Computed values

the gas-phase ligand exchange Al(CH3)2Cl + SiH2I2 → Al(CH3)2I + SiH2ClI
functional: ωB97X-D3(BJ)
Al-Cl distance (reacting bond in the first reactant): 2.11 Å
Al-Cl Mayer bond order (reacting bond in the first reactant): 1.14
Hirshfeld charge on the Al in the first reactant: 0.58 e
Si-I distance (reacting bond in the second reactant): 2.41 Å
Si-I Mayer bond order (reacting bond in the second reactant): 1.18
Hirshfeld charge on the Si in the second reactant: 0.24 e

gas-phase reaction Al(CH$_{3}$O)$_{2}$Cl + CH$_{3}$OH → Al(CH$_{3}$O)$_{3}$ + HCl
functional: ωB97X-D3(BJ)
Al-Cl distance (reacting bond in the first reactant): 2.09 Å
Al-Cl Mayer bond order (reacting bond in the first reactant): 1.17
Hirshfeld charge on the Al in the first reactant: 0.67 e
H-O distance (reacting bond in the second reactant): 0.96 Å
H-O Mayer bond order (reacting bond in the second reactant): 0.98

gas-phase ligand exchange NiCp(NO) + AlCl3 → NiCl(NO) + AlCpCl2
functional: ωB97X-D3(BJ)
Al-Cl distance (reacting bond in the second reactant): 2.07 Å
Al-Cl Mayer bond order (reacting bond in the second reactant): 1.27
Hirshfeld charge on the Al in the second reactant: 0.54 e

the transition state of the gas-phase protolysis Al(CH3)2Cl + CH3C(O)OH → Al(CH3C(O)O)(CH3)2 + HCl, singlet path
functional: ωB97X-D3(BJ)
Al-Cl distance (breaking bond): 2.82 Å
Al-Cl Mayer bond order (breaking bond): 0.26
H-O distance (breaking bond): 1.75 Å
H-O Mayer bond order (breaking bond): 0.04
Al-O distance (forming bond): 1.83 Å
Al-O Mayer bond order (forming bond): 0.93

first-order saddle point on the gas-phase ligand-exchange pathway from GeH$_{3}$Cl + AlH$_{3}$ to GeH$_{4}$ + AlH$_{2}$Cl, along the singlet reaction coordinate
functional: ωB97X-D3(BJ)
Al-Cl distance (forming bond): 2.27 Å
Al-Cl Mayer bond order (forming bond): 0.67

pre-reactive complex for gas-phase ligand exchange between Ru(CH$_{3}$)$_{2}$Cl$_{2}$ and Al(CH$_{3}$)$_{3}$ to form Ru(CH$_{3}$)$_{3}$Cl and Al(CH$_{3}$)$_{2}$Cl, spin triplet
functional: ωB97X-D3(BJ)
Al-Cl distance (bond that the reaction forms): 2.31 Å
Al-Cl Mayer bond order (bond that the reaction forms): 0.54